compound & space group & case & theory & remark & result \\
\hline
monoclinic Al$_{7}$GaN$_{8}$ & #8 & Al-site Au (Au$_\text{Al}$), an ordered alloy, on the 2a site with 4 N neighbours at a mean 1.90 Å & r2SCAN with HSE06 band edges & - & zero-phonon line energy E$_{ZPL}$ for capture of a hole by the defect with charge -2 2.90 eV; relaxation energy for hole capture in charge state -2 0.53 eV; average vibrational quantum for hole capture by a center of charge -2 70 meV; classical barrier height E$_{b}$ for nonradiative h⁺ capture at q = -2 2.62 eV; emission FWHM at room temperature for hole capture in charge state -2 0.49 eV \\
amorphous SrTiO3 & - & reaction Ti-O + NH3 → Ti-NH2 + H-O of one molecule with one Ti-O bond, at one 1.78 Å bond picked as typical, with the attacked Ti bonded to 4 O, and the leaving O to 1 Ti and 3 Sr at angles of 99°, 108° and 133° to the bond & r2SCAN on r2SCAN+rVV10 geometries & barely checked against measurements; a learned potential made the glass; other bonds change too; probably about 0.2 eV too low, to judge by coupled cluster on molecules; the search is unsure in glasses with a metal; the attacked bond doesn't fully break & barrier height ΔE‡ relative to the infinitely separated molecule and glass 2.11 eV \\
a-InGaZnO$_{4}$ (low density, 4.75 g/cc) & - & O atom (neighbours Zn at 1.89 Å (which has 4 O), In at 2.07 Å (5 O), In at 2.23 Å (5 O)), defect-free, quenched sample 6, 1 eV broadening, energy scale calibrated to ZnO's measured peak & r2SCAN with a full core hole & such values missed their lab check; a learned potential made the glass & E$_{onset}$ (O K-edge, σ = 0.25 Mb) 530.94 eV; center of gravity of the O K-edge absorption from 528 to 548 eV 538.14 eV; energy position of peak 1 of 4 in the O K-edge X-ray absorption near-edge structure 532.4 eV; O K-edge XAS peak position (peak 2 of 4) 534.2 eV; oxygen K-edge NEXAFS peak position (3rd peak out of 4) 537.9 eV; E$_{peak}$ (O K-edge XAS, peak 4 of 4) 545.2 eV \\
amorphous SiO$_{2}$ with 4.1 F/nm² & - & etch step (*O)2SiF2 + CF3(g) → (*O)SiF2(CF3) + *O• (CF3• breaking the Si-O back bond, from the Si side; once the site has reacted with 1 HF), at a site where one Si atom starts bonded to F at 1.56, F at 1.57, O at 1.60, O at 1.60 Å, 1.45 nm² cell & r2SCAN+rVV10 & one patch of a glass that a learned potential made; one site of one small amorphous model; the surface is metastable, as it has a lower form & ZPE correction to the activation energy from the adsorbed state -0.06 eV; ΔZPE of the transition state relative to the separated reactants -0.04 eV; change in zero-point energy on adsorption, before reaction 0.02 eV; reaction ZPE change, ΔZPE_rxn (product minus separated reactants) -0.01 eV \\
A-type La$_{2}$O$_{3}$ & - & La-site C (C$_\text{La}$), net spin 2 μB at charge +3 and 1 μB at charge +2 & DD-r2SCAN & the same atoms are lower as another defect; such values missed their lab check & vertical transition energy for radiative electron capture, initial charge state +3 3.77 eV \\
cubic Ir & #225 & brittle cleavage along a (111) sheet of P solutes occupying Ir lattice sites, 3.91 P per nm² or 1 per 4 primitive cells of the plane, neutral cell, cut between atomic planes 2.22 Å apart & RPBE on rescaled r2SCAN geometries & not checked against measurements & rigid ΔW$_{sep}$ per P atom (doped minus pure crystal) -1.19 eV; peak cohesive stress in unrelaxed cleavage, approximated by the stress at r2SCAN's peak-stress opening 30.5 GPa; relative change in peak traction compared with the pure crystal, estimated at the r2SCAN peak opening -18.2 % \\
O vacancy close to the o-HfO$_{2}$(100)/a-SiO$_{2}$ heterointerface & - & 0.3 Å into the orthorhombic HfO2 from interface 1, total charge +2, reaction: H in the O vacancy + H on a nearby anion → the vacancy + H2 & r²SCAN & one path at one site in one model; an end point may not be fully relaxed; the path dips below its end; not checked against measurements & reaction energy -0.33 eV \\
distorted, bare (100) slab of cubic TaN & - & Si atom (bonded to 3 H and Si) of intact adsorbed Si2H6, coverage 0.65 per nm² & r2SCAN ΔSCF on r2SCAN+rVV10 geometries & not checked against measurements; the thin slab distorts; the surface is metastable, as it has a lower form; the slab is probably too thin, so it may be 0.4 eV off; at best metastable, as a reacted form is lower & Si 2p3/2 binding energy shift with respect to Si bound to 3 H and another Si in gaseous Si$_{2}$H$_{6}$ (adsorbate-free surface's work function added) -2.60 eV; initial-state term of ΔE$_{B}$(Si 2p3/2) relative to Si bonded to 3 H and Si in gaseous Si$_{2}$H$_{6}$ (adsorbate-free work function φ added to the surface E$_{B}$) -0.01 eV; final-state term of the Si 2p3/2 CLS (ref. Si bound to 3 H and Si in Si$_{2}$H$_{6}$ gas, adsorbate-free surface WF added) -2.59 eV \\
cubic MgO & #225 & Mg-site Zr (Zr$_\text{Mg}$), net spin 0 μB at charge +2 and 1 μB at charge +1 & DD-r2SCAN & - & (2+/+) CTL above the VBM 5.95 eV; (2+/+) CTL below the CBM 2.67 eV \\
anatase O$_{2}$Ti & #141 & Ti-site vacancy (V$_\text{Ti}$), net spin 1 μB at charge -3 and 0 μB at charge -4 & HSE06 + one-dimensional multiphonon theory & one charge is never the lowest (negative U); the host also self-traps holes; from an extrapolated curve; near or past the s-wave limit, so it only shows fast capture; such values missed their lab check badly, and real capture can be far faster & direct nonradiative multiphonon hole capture cross section at room temperature, initial charge state -4 1.8e-13 cm²; direct nonradiative multiphonon hole capture cross section at T = 150 K, initial charge state -4 3.8e-13 cm²; direct nonradiative multiphonon hole capture cross section at T = 450 K, initial charge state -4 1.1e-13 cm²; C$_{p}$ (300 K, direct multiphonon capture, defect charge q = -4 before capture) 1.7e-06 cm³/s; E$_{a}$ of the hole-capture cross-section σ$_{p}$(T) around 300 K (initial charge state q = -4) -0.03 eV \\
dissociation of adsorbed SiH$_{4}$ into adsorbed SiH$_{3}$ and H on Si-precovered Mo(321) (5.4 Si atoms per nm²) & - & 1.11 nm² cell & harmonic transition-state theory on optB88-vdW//rev-vdW-DF2 & the same calculation in rev-vdW-DF2 missed its lab check on clean surfaces' barriers; an adsorbed state may be short-lived & log10 k$_{b}$ (s⁻¹ per site, unit coverages) at 300 °C 5.7 \\
α-Al$_{2}$O$_{3}$ & #167 & Si-Si pair (Si$_\text{Al}$–Si$_\text{Al}$), charge -1, spin 1/2, about C3 symmetry, nucleus: Al with 6 O at 1.89 to 1.97 Å, 2.85 Å from the atom with the most spin & HSE06 & this charge is never the stable one & ²⁷Al nuclear quadrupole coupling constant (NQCC) 1.14 MHz; asymmetry parameter of the electric-field-gradient (EFG) tensor 0.00; integrated spin magnetization in the atom's Voronoi volume 0.047 electrons; p-orbital spin population in the atom's PAW sphere 0.004 electrons; d-orbital spin population in the atom's PAW sphere 0.006 electrons \\
Ru(0001), with a quarter layer of O in hcp hollows (2×2) & - & C atom (bonded to 2 H, N and C; C-N 1.49 Å, C-C 1.52 Å; one of 2 alike) of intact adsorbed SiH2(NEt2)2, coverage 0.57 per nm² & RPBE ΔSCF on r2SCAN+rVV10 geometries & its lab check passed, but had no case like this; partly dissociated, with a bond stretched by over 18%; at best metastable, as a reacted form is lower; a bond of the surface opens & C 1s core-level binding energy (CLBE, Fermi-level reference, aligned to one measured peak) 285.81 eV \\
cubic CdSe & #216 & in shear on (111) along [1-10], other stresses relaxed & r²SCAN & - & true shear stress at a shear strain of 1.4% 0.15 GPa; true shear stress at a shear strain of 3.5% 0.38 GPa; true shear stress at a shear strain of 7% 0.74 GPa; true shear stress at a shear strain of 10.5% 1.06 GPa; true shear stress at a shear strain of 14% 1.33 GPa; true shear stress at a shear strain of 17.5% 1.56 GPa \\
a Ge dangling bond (backed by three O) near the interface of GeO2 on Ge(111) & - & 5.9 Å into the amorphous GeO2 from interface 2 & HISS & one site in one model; its depth differs with its charge; the same calculation in HSE06 missed its lab check & Hubbard U of the defect level, U_eff, with q = 0 as the middle charge state 0.33 eV \\
P at the Si site with added H near the interface of a HfO$_{2}$/SiO$_{2}$ bilayer on Si$_{0.75}$Ge$_{0.25}$(001) strained to match Si & - & 7.3 Å into the Si0.75Ge0.25 from interface 1, the upper (001) face of Si0.75Ge0.25 against SiO2 & HSE06 & one site in one model; the passivant doesn't stay bonded at the defect; its depth differs with its charge; this method missed its lab check & E(+2/0) − E$_{V}$, with E$_{V}$ of Si$_{0.75}$Ge$_{0.25}$ 0.09 eV \\
non-polar orthorhombic (Pbcn) Hf0.5Zr0.5O2 with Ge on 3.12% of the cation sites and Ce on 3.12% of the cation sites & - & stress-free, one quasi-random Hf15Zr15GeCeO64 cell & r2SCAN+rVV10 & not checked against measurements & smallest of the three pseudocubic lattice parameters 4.964 Å; middle pseudocubic lattice parameter 5.191 Å; longest pseudocubic lattice constant 5.658 Å \\
single chromium adatom at the B-type step edge, with its triangular microfacet, on gold (111) & - & - & r2SCAN+rVV10 & this method missed its lab check on metal adatoms & adatom adsorption energy at the lower step edge, referenced to the isolated atom (negative if bound) -3.246 eV \\
reaction Si$_{3}$H$_{8}$* → SiH$_{3}$SiH$_{2}$* + SiH$_{3}$* on Si-terminated Mo$_{3}$Si(110) precovered with 3.0 CO per nm² & - & 1.35 nm² cell & RPBE//rev-vdW-DF2 & an adsorbate has partly split & activation energy of the reverse reaction from the separately adsorbed products 1.42 eV \\
wurtzite GaN & - & Zn interstitial defect (Zn$_\text{i}$), neutral & GGA-PBEsol & - & Zn self-force constant along the softest principal axis 10.3 eV/Å²; Zn self-force constant in the principal direction of intermediate stiffness 11.1 eV/Å²; on-site force constant of Zn along the stiffest direction 20.0 eV/Å² \\
GaP:Ge (F-43m, [Ge] = 1.5×10²¹ cm⁻³, 6.25% of the P sublattice) & - & periodic array of neutral dopants, at the undoped r2SCAN lattice, no spin-orbit coupling & r²SCAN & not checked against measurements & Bloch spectral weight of the unfolded band at the Fermi level E$_{F}$ 64 %; relative Ge weight in the band's Fermi-surface states 15 %; wavefunction weight of the undoped band on the replaced atom at k$_{F}$ 4.5 % \\
dissociation of adsorbed SiBr$_{3}$Cl to adsorbed SiBr$_{2}$Cl and Br on Sc/Si-terminated ScSi(010) (unit cell with c < a < b) & - & - & harmonic transition-state theory on optB88-vdW//rev-vdW-DF2 & the same calculation in rev-vdW-DF2 missed its lab check on barriers; it probably has a faster way to split; the saddle is mainly another motion than the bond's breaking & log10(k$_{f}$/s⁻¹) at 200 °C 12.2; log10(k$_{f}$/s⁻¹) at 300 °C 12.2; log10(k$_{f}$/s⁻¹) at 400 °C 12.2; log10 k$_{b}$ (s⁻¹ per site, unit coverages) at 300 °C 0.0; reactive sticking coefficient at 300 °C (log10) 0.0 \\
adsorbed HCOOH splitting into adsorbed HCO and OH on Rh(111) predosed with 1.9 (Cp) per nm² & - & 1.57 nm² cell & optB88-vdW//rev-vdW-DF2 & the same calculation in rev-vdW-DF2 missed its lab check on clean surfaces' barriers; any barrier to entering the layer is left out & transition-state energy relative to the gas-phase reactant -0.42 eV \\
bare Ge(100), with buckled dimers (p(2×2)) & - & N atom (in C6H18N3Zr; bonded to 2 C and Zr, and to Ge of the surface) of the adsorbed product of the step Zr(NMe2)4 → Zr(NMe2)3* + NMe2*, coverage 0.78 per nm² & r2SCAN on r2SCAN+rVV10 geometries & the product may have lower forms & ground-state QTAIM charge of N -1.32 e; final-state partial charge on N from Bader analysis, including the charge of the core hole -1.24 e; core-hole-induced increase in the adsorbate's Bader electron count (overestimates CT) 0.35 \\